First-principles data

Formula & Space group & System & Method & Remark & Result \\
\hline
tantalum metal & Im-3m, No. 229 & Ni substitutional & RPBE + defect scattering theory & - & dilute-limit defect resistivity per at.% 3.58 μΩ cm per at.% \\
VSi2 & P6222 & Ge on V's site & LAK + defect scattering theory & not checked against measurements; only the initial slope, as a whole at.% may add far less & isotropic average of the dilute-limit defect resistivity per at.% 75.9 μΩ cm per at.% \\